DFT results

With phonons alone in r²SCAN, at 300 K, we obtain for V3NiB5 in Cmcm a mean free path of conduction electrons at 300 K with the r2SCAN meta-GGA of 7.4 nm.